First-principles data

- gas-phase ligand exchange Ni(tmeda)Cl2 + Al(C2H5)3 → Ni(tmeda)(C2H5)Cl + Al(C2H5)2Cl, tmeda: tetramethylethylenediamine: ωB97X-D3(BJ) new Al–Cl bond length in the second product 2.11 Å, MBO(Al–Cl) for the new bond in the second product 1.14, Hirshfeld charge on Al in the second product 0.56 e
- reactant complex of the gas-phase ligand exchange Ti(CH3)2CpCl + Al(CH3)3 → Ti(CH3)3Cp + Al(CH3)2Cl, multiplicity = 1: ωB97X-D3(BJ) Al-Cl bond distance (bond that forms during the reaction) 2.53 Å, MBO of the Al–Cl bond that forms in the reaction 0.32